{"formula": "triclinic C14N4Cl4F6", "sg": "P-1, No. 2", "xc": "r2SCAN+rVV10", "C 2p electron count per atom (filled states)": 2.2, "normalized first moment of the occupied C 2p projected density of states about the VBM [eV]": -5.55, "N 2p electron count per atom (filled states)": 3.5, "normalized first moment of the occupied N 2p projected density of states about the VBM [eV]": -3.36, "Cl 3p electron count per atom (filled states)": 5.0, "normalized first moment of the occupied Cl 3p projected density of states about the VBM [eV]": -2.75}
{"formula": "Na3PdGa3O8", "sg": "R-3m", "xc": "r²SCAN", "O 2p electron count per atom (filled states)": 5.0, "normalized first moment of the occupied O 2p projected density of states about the VBM [eV]": -2.33}